Computed values

| compound | space group | system | functional | remark | result |
|---|---|---|---|---|---|
| amorphous ternary oxide containing indium and gallium in a mole ratio of 1 to 2 | - | Ga atom (bonded to 4 O at 1.79 to 1.89 Å), quenched, defect-free, sample ID 8 | r2SCAN with semicore states | such values missed their lab check; a learned potential made the glass | quadrupole coupling C_Q of ⁷¹Ga -15.8 MHz |
| supported Re_4 cluster on bare GaN(10-10) | - | unreacted adsorbed state | GGA-PBEsol | the same calculation in r2SCAN+rVV10 missed its lab check | energy of the heaped or upright form less the flat-lying form 0.44 eV |
| corundum (Al2O3) | - | V_O-C_Al associate, N↑ − N↓ equivalent to 1 μB at q = 0 and 2 μB at q = -1 | HSE | it has rearranged away from the named sites; one charge is never the lowest (negative U); the same atoms are lower as another defect; such energies were too low in their lab check | vertical photoionization energy (electron release from charge -1) 5.68 eV; vertical emission energy if radiative (hole capture at charge -1) 2.43 eV |
| H-covered Ge(001)-2×1 | - | reaction AsH3(g) + H* → AsH2* + H2(g) (exchange with a surface group; the two bonds swap partners) at a surface Ge atom, 2.56 nm² cell | r2SCAN+rVV10 | - | length of the new As-Ge bond in the product 2.44 Å |
| wurtzite AlN | P63mc | Sc_Al-Ge_Al associate, charge 0, spin 1/2, about C1 symmetry, nucleus: Al with 4 N at 1.88 to 1.89 Å, 3.17 Å from the atom with the most spin | PBEsol on HSE06 geometries | this charge is never the stable one | quadrupole coupling eQVzz/h of ²⁷Al 1.65 MHz; net spin on the atom (in its Voronoi cell) 0.015 electrons |
| adsorbed Co monomer on Ag(111) stretched biaxially by 3% | - | - | r2SCAN+rVV10 | - | distance to the nearest Ag atom (at the easiest hop's saddle) 2.50 Å; height above the clean surface's outermost atom (at the easiest hop's saddle) 1.78 Å; Bader charge (at the easiest hop's saddle) 0.19 e; magnitude of its Hirshfeld spin moment (at the easiest hop's saddle) 2.17 μB |
| P vacancy near the Al2O3/InP(001) (In-terminated) interface | - | 4.9 Å into the InP from interface 2, the lower cation-terminated (001) face of InP against Al2O3, at a site bonded to 4 In | HSE | one site in one model; a metastable level; this method missed its lab check | vertical level above valence band of InP (charge +3 to +2) 0.98 eV; relaxation energy after the vertical transition (charge +3 to +2) 0.49 eV; vertical level above valence band of InP (charge +2 to +3) -0.16 eV; relaxation energy after the vertical transition (charge +2 to +3) 0.64 eV; mass-weighted displacement ΔQ between the charge states (+3/+2) 7.7 amu^½ Å |
| ZrSi2 | Cmcm | B_i center, kick-out geometry (lowest energy), B in the Si site with the ejected Si nearby, 3 Si neighbours of B, host Si moved off lattice positions, B source B2H6, by-product H2 | RPBE on rescaled r2SCAN geometries | not checked against measurements | solution energy (without zero-point energy) 2.50 eV; solution energy (with zero-point energy from r2SCAN) 2.15 eV |
| bare cubic TaN(100), distorted | - | N atom (bonded to C and N, and to Ta of the surface) of intact adsorbed benzotriazole, coverage 0.65 per nm² | RPBE ΔSCF on r2SCAN+rVV10 geometries | not checked against measurements; the thin slab distorts; the surface is metastable, as it has a lower form; the slab is probably too thin, so it may be 0.4 eV off | core-level N 1s binding-energy shift (relative to N bonded to N and C in gaseous benzotriazole, after adding the adsorbate-free surface's work function) -3.06 eV |
| LuCu2 | Imma | - | r2SCAN + Boltzmann transport | this method missed its lab check | electron mean free path at 295 K, as ρλ over the phonon-limited resistivity (along a) 6.33 nm; electron mean free path at 295 K, as ρλ over the phonon-limited resistivity (along b) 6.87 nm; electron mean free path at 295 K, as ρλ over the phonon-limited resistivity (along c) 5.75 nm; current-weighted electron mean free path at 295 K (along a) 7.31 nm; current-weighted electron mean free path at 295 K (along b) 7.89 nm; current-weighted electron mean free path at 295 K (along c) 6.42 nm |
| SiO2/Si0.25Ge0.75(001) with the substrate at its relaxed lattice constant | - | Ge dangling bond (backed by two Si and one Ge) (charge 0; spin moment 1 μB; 0.9 Å into the Si0.25Ge0.75 from the interface; nearest its centre are Ge at 0.0 Å, Si at 2.4 Å and Si at 2.4 Å) in a stack | PBEsol on HSE06 geometries | atoms' shifts narrowly missed their lab check; one small model of the interface; the alloy is an ordered stand-in | initial-state Si 2p binding-energy shift caused by the defect (mean over 2 atoms 4.2 Å from the defect's centre) -0.01 eV |
| Ru interstitial in a-CaMgSi2O6 | - | charge: 0, configurational average over supercells | PBEsol on r2SCAN geometries | not checked against measurements; a learned potential made the glass | barrier to migrate 10 Å from its lowest site 2.33 eV |
| wurtzite Al0.67Sc0.33N(0001) film sandwiched between two Mo(110) electrodes under short-circuit boundary conditions | - | 8 cation planes thick, ordered alloy with zigzag chains of the rarer cation, bcc Mo strained to fit the film, abrupt single-domain model, with Sc in place of all the outermost cations at its top interface, polarized away from the top interface, at the interface that the polarization points away from | r2SCAN+rVV10 | not checked against measurements; the film reconstructed here | distance from the film's outermost cations to the electrode's first plane 2.63 Å; buckling of the electrode's first plane 0.33 Å; Bader charge of the nearer half of the electrode 4.77 e/nm²; mean Bader charge of the film's outermost N -1.64 e; greatest height of the film's N beyond its outermost cations 1.16 Å |
| Zn interstitial in a-Ga2O3 | - | for q = +2, averaged over cells with only the lowest-energy site of each counted | r²SCAN | this method missed its lab check; a learned potential made the glass | distance from Zn to its nearest atom 1.92 Å |
| Zn at the coincidence interface of Cu(111) with Ta-terminated rock-salt TaN(111) | - | one solute atom per 0.72 nm², matched at 13:9 surface cells, rotated by 13.9°, TaN strained by -2.3% and -2.3% | r²SCAN | not checked against measurements; an idealized interface, with no sites tried inside the TaN; the partner has distorted | segregation energy from a substitutional site in bulk Cu (negative if bound) (most stable site) -0.07 eV |
| interstitial O2 molecule in 1:1:2 amorphous In-Ga-Zn oxide (ratio In:Ga:Zn) | - | averaged over void-adjacent sites | HSE06 + transition-state theory with r2SCAN prefactors | a learned potential made the glass; not checked against measurements; it may sooner change its charge at most sites; a lower hop is often missed; one hop doesn't show how mobile it is | log10 of the lowest-barrier hop's rate per second (charge 0, O2 moves to another place, at 100 °C) -12.2; log10 of the lowest-barrier hop's rate per second (charge 0, O2 moves to another place, at 250 °C) -5.2; log10 of the lowest-barrier hop's rate per second (charge 0, O2 moves to another place, at 400 °C) -1.3 |
| a shorted capacitor of tetragonal (P4mm) BaTiO3 (001) on SrO-ended SrRuO3(001) and under Au(001) | - | 17 cation planes thick, ending in TiO2, cubic perovskite SrRuO3 and fcc Au strained to fit the film, abrupt single-domain model, polarized away from the top interface, reached by spontaneous reversal from the opposite polarity, planes counted from the interface that the polarization points away from | r2SCAN+rVV10 | not checked against measurements | mean cation Bader charge in cation plane 13 2.30 e; mean cation Bader charge in cation plane 14 1.56 e; mean cation Bader charge in cation plane 15 2.30 e; mean cation Bader charge in cation plane 16 1.56 e; mean cation Bader charge in cation plane 17 2.29 e |
| amorphous multicomponent oxide with In, Ga and Zn cations in a mole ratio of 2:1:3 | - | Zn atom (bonded to 4 O; 2.98 Å from the defect) at an O vacancy with one H 2.2 Å away (charge -1; as H on metal; the missing O was bonded to 1 Ga and 2 Zn; the metals nearest to the vacant site are In at 1.6 Å, In at 1.8 Å, Ga at 2.5 Å, Zn at 2.6 Å and Zn at 3.2 Å) | r²SCAN | not checked against measurements; a learned potential made the glass; the structure isn't a minimum in HSE06; metals trap two of the electrons, and in HSE06 such forms are almost never as stable as charge +1; includes a lasting rearrangement of the glass; without the cell's charged background, about 0.2 eV higher per unit of positive charge; with the core hole its sign may differ | initial-state Zn 1s binding-energy shift (relative to its element's mean in the defect-free film) -0.05 eV; initial-state Zn 1s binding-energy shift (relative to the same atom without the defect) 0.33 eV |
| interstitial O near the interface of SiO2 on Si(001) under 1.5% biaxial compression | - | 1.8 Å into the amorphous SiO2 from interface 1, bonded to 2 Si at charge -1, bonded to 2 Si at charge -2 | HISS | one site in one model; shallow levels aren't counted; its rebonding leaves an atom further out short of a bond; the defect moves or rebonds away from this site; a lower state of another sort isn't counted | stable charge across the gap of Si -1 e |
| OH-terminated m-HfO2(-111) (terminal OH: 2.3 nm⁻², bridging OH: 2.3 nm⁻²) | - | surface O atom (bonded to H and Hf, and to Al of the adsorbate; donating an H bond to O; level with the adsorbate-free surface's top heavy atom) beside intact adsorbed Al(NMe2)3, surface concentration Γ = 0.76 nm⁻² | r2SCAN ΔSCF on r2SCAN+rVV10 geometries | its lab check passed, but had no case like this | core-level O 1s binding energy (from the vacuum level of the adsorbate-free surface, calibrated to one measured line) 537.05 eV; core-level O 1s binding-energy shift (relative to the substrate's own line) 1.85 eV; initial-state part of the O 1s shift (relative to the substrate's own line) 0.60 eV; final-state (screening) part of the O 1s shift (relative to the substrate's own line) 1.25 eV |
| reaction [As(C2O4)(OH)4]⁻(aq) ⇌ [AsO2(C2O4)(OH)]²⁻(aq) + H2O + H⁺(aq) | - | ligand, in any protonation state: oxalate | ωB97M-V/SMD//B3LYP-D4 with no outer waters and a literature proton hydration energy | this method missed its lab check; the method's mean absolute error on like measurements is 4.1 log units | pKa at 25 °C 10.1; standard Gibbs energy of reaction at 25 °C 57.6 kJ/mol |
| RuO2 | P42/mnm | rutile-type lattice, shear plane (110), shear direction [001], with relaxation of all other stresses | r²SCAN | run without spin, though a magnetic state lies lower at the highest stress; past the first instability in r2SCAN | strain normal to the plane (at 28% shear strain) 2.2 %; strain normal to the plane (at 28.9% shear strain) 2.7 % |
| (Mg, Ta)-codoped w-GaN with Mg on 16.7% and Ta on 8.33% of cation sites | - | no applied stress, one quasirandom Ga36Mg8Ta4N48 supercell, single-domain homogeneous reversal by way of the h-BN-type structure | r2SCAN+rVV10 | - | volume per cation site (at the transition state) 22.53 Å³; c/a ratio (at the transition state) 1.341; calculated band gap (at the transition state) 1.59 eV |
| α-quartz SiO2 | - | Zr_Si-Zr_Si associate, N↑ − N↓ equivalent to 1 μB at q = +1 and 0 μB at q = 0 | HSE06 + one-dimensional multiphonon theory | it has rearranged away from the named sites; the pair isn't bound at some charges; one vibration describes it poorly; from an extrapolated curve; other routes probably dominate; such values missed their lab check badly, and real capture can be far faster | direct multiphonon capture cross-section at 300 K (hole capture at charge 0) 4e-19 cm²; direct multiphonon capture cross-section at 150 K (hole capture at charge 0) 2e-21 cm²; direct multiphonon capture cross-section at 450 K (hole capture at charge 0) 3e-18 cm²; direct multiphonon capture coefficient at 300 K (hole capture at charge 0) 2.3e-12 cm³/s; activation energy of the capture cross-section near 300 K (hole capture at charge 0) 0.15 eV |